Ag2 Be1 Si1 Te4 [I-4], iron-for-silicon substitution, 1/4 substitution | PET-OMat-S (machine-learned potential) | substitution energy E_sub 1.0 eV
Al1 Fe2 Si1 [P4/mmm], manganese-for-iron substitution, 1/16 substitution | DFT-PBEsol | substitution energy E_sub 0.3 eV
Pb2GeBr6 [P-31m], Sn substituting for Pb, 1 in 6 | DFT (r2SCAN) (remark: doubtful: it includes the strain energy of another functional's geometry) | substitution energy E_sub 0.8 eV
Ag3AsS4 [I-42m], Bi substituting for S, 1 in 32 | MACE-MPA-0 (machine-learned potential) | substitution energy E_sub 0.8 eV
Mg3 Ni7 Rh1 Y1 [Cm], calcium-for-magnesium substitution (next to 1 Mg, 9 Ni, 3 Rh and 3 Y), 1/9 substitution | SevenNet-l3i5 (machine-learned potential) | substitution energy E_sub 0.2 eV
Ba3 O9 Sr1 Ta2 [P-3m1], sulfur-for-oxygen substitution (6-fold site), 1/27 substitution | DFT (LDA) (remark: doubtful: it includes the strain energy of another functional's geometry) | substitution energy E_sub 3.1 eV
Sr2Pt3NiAl4 [C222], La substituting for Sr, 1 in 6 | DFT-PBEsol | substitution energy E_sub -0.6 eV
Ge3 Si2 Sn3 [Pm], thallium-for-tin substitution (next to 2 Ge, 1 Si and 1 Sn), 1/12 substitution | DFT (r2SCAN) | substitution energy E_sub 1.1 eV
Mo3 S6 Se2 V1 [Imm2], tellurium-for-selenium substitution, 1/4 substitution | SevenNet-l3i5 (machine-learned potential) (remark: doubtful: it includes the strain energy of another functional's geometry) | substitution energy E_sub 0.7 eV
Ag2 Bi2 O2 S1 Se1 [P4mm], lead-for-bismuth substitution (site 2 of 2), 1/8 substitution | HSE06+D3(BJ) | substitution energy E_sub 0.8 eV
Cr1 Mn3 Mo2 [R-3m], nickel-for-chromium substitution, 1/4 substitution | optPBE-vdW (remark: doubtful: it includes the strain energy of another functional's geometry) | substitution energy E_sub 0.0 eV
Hg2 S3 Te1 Zn2 [Pm], gallium-for-zinc substitution (site 2 of 4), 1/8 substitution | PET-OMAD-S (machine-learned potential) | substitution energy E_sub 0.4 eV
Cs2 F6 Ga1 Rb1 [Fm-3m], oxygen-for-fluorine substitution, 1/18 substitution | hybrid DFT (HSE06) (remark: doubtful: it includes the strain energy of another functional's geometry) | substitution energy E_sub 4.7 eV
Mg1 Pb1 Se2 [R3m], bismuth-for-magnesium substitution, 1/7 substitution | DFT-PBEsol | substitution energy E_sub 2.3 eV
Al2 Ga1 N2 P1 [P1], tin-for-aluminum substitution (site 3 of 4), 1/8 substitution | hybrid DFT (HSE06) (remark: doubtful: it includes the strain energy of another functional's geometry) | substitution energy E_sub 3.5 eV
L12 TaCo3 [Pm-3m], Au substituting for Ta, 1 in 8 | DFT (r2SCAN) | substitution energy E_sub 1.7 eV
As1 Mg1 P1 Si1 [I212121], tellurium-for-arsenic substitution, 1/10 substitution | DFT-PBEsol | substitution energy E_sub 1.0 eV
Ba3Sc2ZrO9 [P-3m1], Lu substituting for Sc, 1 in 4 | optB86b-vdW (remark: doubtful: it includes the strain energy of another functional's geometry) | substitution energy E_sub 0.3 eV
Chevrel-phase LaMo6Se8, phosphorus-for-selenium substitution (4-fold site), 1/16 substitution | BEEF-vdW | substitution energy E_sub 0.8 eV
In1 Te1 [I4/mcm], erbium-for-indium substitution (4-fold site), 1/16 substitution | PET-OMat-S (machine-learned potential) | substitution energy E_sub -1.9 eV
V6CrGa [Pm-3], Si substituting for Ga, 1 in 4 | DFT (r2SCAN) | substitution energy E_sub -1.1 eV
Cd1 Na2 S4 Sn1 [I-4], lithium-for-sodium substitution (site 2 of 2), 1/8 substitution | MS1 (remark: doubtful: it includes the strain energy of another functional's geometry) | substitution energy E_sub 0.0 eV
Au1 K1 Rb1 Sb1 [P21/m], cesium-for-rubidium substitution, 1/8 substitution | MACE-MPA-0 (machine-learned potential) | substitution energy E_sub 0.0 eV
Au3 La3 Sb4 [I-43d], zinc-for-gold substitution, 1/12 substitution | DFT-PBEsol (remark: doubtful) | substitution energy E_sub 0.9 eV